Calculated properties

amorphous In-Ga-Zn oxide (In:Ga:Zn = 5:1:3), In atom (bonded to 6 O at 2.04 to 2.48 Å), defect-free, quenched sample 4 | LAK on r2SCAN geometries (remark: such values missed their lab check, which had only other elements; a learned potential made the glass; the sign means little, as η is near 1) | ¹¹⁵In NQCC (C_Q) -331 MHz
anatase-structured TiO2, (100) film at +3% biaxial strain, space group Imma, the ideal anatase cell's axes | PBEsol on r2SCAN+rVV10 geometries (remark: not checked against measurements) | ⟨Z*aa⟩ of Ti 6.83 e | average Ti Born charge Z* parallel to b 6.10 e | average Born effective charge of Ti along the c axis 5.63 e | ⟨Z*aa⟩ of O -3.41 e | average O Born charge Z* parallel to b -3.05 e | average Born effective charge of O along the c axis -2.81 e